compound; case; theory; remark; result
amorphous In-Zn oxide (In:Zn = 1:5); "O atom (bonded to 5 Zn; to 4 Zn without the defect; 3.57 Å from the defect) at interstitial H (charge -1; as a hydroxyl; nearest metals Zn at 2.0 Å, Zn at 2.3 Å, Zn at 2.5 Å, Zn at 2.5 Å and Zn at 2.8 Å)"; HSE06 on r²SCAN geometries; "such values missed their lab check; a learned potential made the glass; it may ionize in a larger cell; metals trap two of the electrons, and in HSE06 such forms are almost never as stable as charge +1"; quadrupole coupling C_Q of ¹⁷O 2.82 MHz
amorphous In-Ga-Zn-O (In:Ga:Zn = 1:1:2); "O atom (bonded to 4 Zn; 3.33 Å from the defect) at interstitial H (charge -1; as a hydroxyl; nearest metals Zn at 2.4 Å, Zn at 2.5 Å, Zn at 2.5 Å, Ga at 2.5 Å and Zn at 2.9 Å)"; r2SCAN; "such values missed their lab check; a learned potential made the glass; it may ionize in a larger cell; metals trap two of the electrons, and in HSE06 such forms are almost never as stable as charge +1"; "quadrupole coupling C_Q of ¹⁷O 1.63 MHz; field-gradient asymmetry η 0.78"
Ga2O3 in the amorphous state; "O atom (bonded to 3 Ga; 2.86 Å from the defect) at interstitial H (charge -1; as H on metal; nearest metals Ga at 1.6 Å, Ga at 1.9 Å, Ga at 2.9 Å, Ga at 3.0 Å and Ga at 3.4 Å)"; HSE06 on r²SCAN geometries; "such values missed their lab check; a learned potential made the glass; usually not the lowest form at this charge; includes a lasting rearrangement of the glass"; quadrupole coupling C_Q of ¹⁷O 5.20 MHz
amorphous In-Ga-Zn-O (In:Ga:Zn = 2:1:2); O atom (bonded to 3 In and 1 Ga at 2.00 to 2.40 Å), pristine, quenched model 7; r2SCAN; "such values missed their lab check; a learned potential made the glass"; "quadrupole coupling C_Q of ¹⁷O 2.19 MHz; field-gradient asymmetry η 0.42"
In2O3 in the amorphous state; O atom (bonded to 3 In at 2.10 to 2.23 Å), pristine, quenched model 7; HSE06 on r²SCAN geometries; "such values missed their lab check; a learned potential made the glass"; quadrupole coupling C_Q of ¹⁷O 5.49 MHz
amorphous In-Ga-Zn-O (In:Ga:Zn = 10:1:1); O atom (bonded to 3 In at 2.03 to 2.10 Å), pristine, quenched model 7; HSE06 on r²SCAN geometries; "such values missed their lab check; a learned potential made the glass; the sign means little, as η is near 1"; quadrupole coupling C_Q of ¹⁷O 4.31 MHz
amorphous In-Zn oxide (In:Zn = 5:1); "O atom (bonded to 4 In; 3.90 Å from the defect) at interstitial H (charge -1; as a hydroxyl; nearest metals In at 2.7 Å, In at 2.7 Å, In at 2.9 Å, In at 3.3 Å and In at 3.3 Å)"; HSE06 on r²SCAN geometries; "such values missed their lab check; a learned potential made the glass; metals trap two of the electrons, and in HSE06 such forms are almost never as stable as charge +1; includes a lasting rearrangement of the glass"; quadrupole coupling C_Q of ¹⁷O 2.22 MHz
In-Zn-O in the amorphous phase (In:Zn at. ratio 1:2); "O atom (bonded to 2 In and 2 Zn; 3.05 Å from the defect) at interstitial H (charge -1; as a hydroxyl; nearest metals Zn at 2.4 Å, Zn at 2.5 Å, In at 2.9 Å, Zn at 3.0 Å and In at 3.1 Å)"; HSE06 on r²SCAN geometries; "such values missed their lab check; a learned potential made the glass; it may ionize in a larger cell; metals trap two of the electrons, and in HSE06 such forms are almost never as stable as charge +1; includes a lasting rearrangement of the glass"; quadrupole coupling C_Q of ¹⁷O -2.86 MHz
Ga-Zn-O in the amorphous phase (Ga:Zn at. ratio 1:2); "O atom (of a hydroxyl; neighbours Ga at 1.94 Å (which has 5 O), Ga at 2.03 Å (6 O), Zn at 2.10 Å (4 O); H at 0.973 Å; 0.97 Å from the defect) at interstitial H (charge +1; as a hydroxyl; nearest metals Ga at 2.5 Å, Zn at 2.6 Å, Zn at 2.7 Å, Ga at 2.8 Å and Zn at 3.0 Å)"; LAK on r²SCAN geometries; "such values missed their lab check; a learned potential made the glass; includes a lasting rearrangement of the glass"; "quadrupole coupling C_Q of ¹⁷O -7.15 MHz; field-gradient asymmetry η 0.40"
Ga-Zn-O in the amorphous phase (Ga:Zn at. ratio 1:5); O atom (bonded to 1 Ga and 2 Zn at 1.84 to 2.00 Å), pristine, quenched model 7; HSE06 on r²SCAN geometries; "such values missed their lab check; a learned potential made the glass"; quadrupole coupling C_Q of ¹⁷O 3.57 MHz
amorphous phase of InGaZnO4 (3 K/ps quench); "O atom (neighbours Ga at 2.11 Å (which has 5 O), In at 2.16 Å (5 O), In at 2.18 Å (5 O), In at 2.20 Å (6 O); 3.09 Å from the defect) at an O vacancy (charge +2; the missing O was bonded to 1 Ga and 2 Zn; nearest metals Zn at 2.1 Å, Ga at 2.1 Å, Zn at 2.9 Å, In at 2.9 Å and Ga at 3.1 Å)"; HSE06 on r²SCAN geometries; "such values missed their lab check; a learned potential made the glass; includes a lasting rearrangement of the glass"; "quadrupole coupling C_Q of ¹⁷O -1.52 MHz; field-gradient asymmetry η 0.76"
amorphous In-Ga-Zn-O (In:Ga:Zn = 1:4:1); "O atom (bonded to 3 Ga; 2.89 Å from the defect) at interstitial H (charge -1; as a hydroxyl; nearest metals Zn at 2.4 Å, Ga at 2.4 Å, Ga at 2.4 Å, Ga at 2.5 Å and Ga at 2.7 Å)"; r2SCAN; "such values missed their lab check; a learned potential made the glass; metals trap two of the electrons, and in HSE06 such forms are almost never as stable as charge +1; includes a lasting rearrangement of the glass"; "quadrupole coupling C_Q of ¹⁷O 5.40 MHz; field-gradient asymmetry η 0.76"
In-Ga-O in the amorphous phase (In:Ga at. ratio 3:1); O atom (bonded to 1 In and 2 Ga at 1.83 to 2.49 Å), pristine, quenched model 7; HSE06 on r²SCAN geometries; "such values missed their lab check; a learned potential made the glass"; quadrupole coupling C_Q of ¹⁷O 5.73 MHz
amorphous In-Ga-Zn-O (In:Ga:Zn = 2:3:1); "O atom (bonded to 1 In and 2 Ga; to 2 In and 2 Ga without the defect; 3.83 Å from the defect) at interstitial H (charge +1; as a hydroxyl; nearest metals Zn at 2.5 Å, Ga at 2.6 Å, In at 2.6 Å, In at 2.7 Å and In at 2.7 Å)"; r2SCAN; "such values missed their lab check; a learned potential made the glass"; "quadrupole coupling C_Q of ¹⁷O 4.80 MHz; field-gradient asymmetry η 0.54"
amorphous In-Ga-Zn-O (In:Ga:Zn = 1:2:1); "O atom (bonded to 2 Ga; 3.51 Å from the defect) at an O vacancy holding two H (charge 0; as two H on metals; the missing O was bonded to 2 In, 1 Ga and 1 Zn; nearest metals Zn at 2.1 Å, In at 2.2 Å, Ga at 2.3 Å, In at 2.4 Å and In at 3.3 Å)"; r2SCAN; "such values missed their lab check; a learned potential made the glass"; "quadrupole coupling C_Q of ¹⁷O -4.81 MHz; field-gradient asymmetry η 0.85"
In-Ga-O in the amorphous phase (In:Ga at. ratio 2:1); "O atom (bonded to 2 In and 1 Ga; 3.16 Å from the defect) at an O vacancy holding two H (charge +2; as one H on metal and a hydroxyl; the missing O was bonded to 2 In and 2 Ga; nearest metals Ga at 1.9 Å, In at 2.2 Å, In at 2.3 Å, Ga at 3.3 Å and Ga at 3.5 Å)"; HSE06 on r²SCAN geometries; "such values missed their lab check; a learned potential made the glass"; quadrupole coupling C_Q of ¹⁷O 3.46 MHz
Ga-Zn-O in the amorphous phase (Ga:Zn at. ratio 5:1); "O atom (bonded to 2 Ga and 1 Zn; 3.71 Å from the defect) at interstitial H (charge -1; as H on metal; nearest metals Ga at 1.6 Å, Ga at 1.6 Å, Ga at 2.9 Å, Ga at 3.0 Å and Ga at 3.3 Å)"; LAK on r²SCAN geometries; "such values missed their lab check; a learned potential made the glass; usually not the lowest form at this charge"; quadrupole coupling C_Q of ¹⁷O 5.56 MHz
amorphous Ga-Zn oxide (Ga:Zn = 2:1); "O atom (bonded to 2 Ga and 1 Zn; 3.26 Å from the defect) at an O vacancy with one H 3.0 Å away (charge -1; as H on metal; the missing O was bonded to 2 Ga and 2 Zn; the metals nearest to the vacant site are Ga at 1.1 Å, Ga at 1.7 Å, Zn at 2.5 Å, Ga at 3.2 Å and Zn at 3.4 Å)"; r2SCAN; "such values missed their lab check; a learned potential made the glass; metals trap two of the electrons; includes a lasting rearrangement of the glass"; "quadrupole coupling C_Q of ¹⁷O 6.11 MHz; field-gradient asymmetry η 0.45"
In-Zn-O in the amorphous phase (In:Zn at. ratio 2:1); "O atom (bonded to 2 In and 1 Zn; 3.02 Å from the defect) at interstitial H (charge +1; as a hydroxyl; nearest metals Zn at 2.5 Å, In at 2.6 Å, In at 2.7 Å, In at 3.1 Å and Zn at 3.1 Å)"; LAK on r²SCAN geometries; "such values missed their lab check; a learned potential made the glass; includes a lasting rearrangement of the glass"; quadrupole coupling C_Q of ¹⁷O 5.37 MHz
In-Ga-O in the amorphous phase (In:Ga at. ratio 1:2); "O atom (bonded to 3 Ga; 3.08 Å from the defect) at interstitial H (charge -1; as H on metal; nearest metals Ga at 1.7 Å, Ga at 1.9 Å, In at 3.3 Å, Ga at 3.4 Å and Ga at 3.4 Å)"; HSE06 on r²SCAN geometries; "such values missed their lab check; a learned potential made the glass; usually not the lowest form at this charge"; quadrupole coupling C_Q of ¹⁷O 5.62 MHz
In-Ga-O in the amorphous phase (In:Ga at. ratio 1:5); "O atom (bonded to 1 In and 2 Ga; 1.97 Å from the defect) at an O vacancy (charge +2; the missing O was bonded to 3 Ga; nearest metals Ga at 2.1 Å, Ga at 2.3 Å, Ga at 2.7 Å, Ga at 2.7 Å and Ga at 3.8 Å)"; r2SCAN; "such values missed their lab check; a learned potential made the glass"; "quadrupole coupling C_Q of ¹⁷O 4.93 MHz; field-gradient asymmetry η 0.79"
amorphous In-Ga-Zn oxide (In:Ga:Zn = 3:2:1); "O atom (bonded to 1 Ga and 2 Zn; 3.80 Å from the defect) at an O vacancy holding two H (charge +2; as one H on metal and a hydroxyl; the missing O was bonded to 2 In and 1 Ga; nearest metals In at 2.0 Å, In at 2.1 Å, Ga at 2.8 Å, Ga at 3.0 Å and Ga at 3.4 Å)"; LAK on r²SCAN geometries; "such values missed their lab check; a learned potential made the glass"; quadrupole coupling C_Q of ¹⁷O 5.00 MHz
amorphous In-Ga-Zn-O (In:Ga:Zn = 1:3:2); "O atom (bonded to 1 In and 3 Zn; 3.96 Å from the defect) at interstitial H (charge +1; as a hydroxyl; nearest metals Ga at 2.4 Å, In at 2.5 Å, In at 2.5 Å, Zn at 2.7 Å and Ga at 2.9 Å)"; LAK on r²SCAN geometries; "such values missed their lab check; a learned potential made the glass"; quadrupole coupling C_Q of ¹⁷O -2.34 MHz
amorphous In-Ga-Zn-O (In:Ga:Zn = 2:1:3); O atom (bonded to 2 In, 1 Ga and 1 Zn at 1.87 to 2.39 Å), pristine, quenched model 3; HSE06 on r²SCAN geometries; "such values missed their lab check; a learned potential made the glass"; quadrupole coupling C_Q of ¹⁷O 2.90 MHz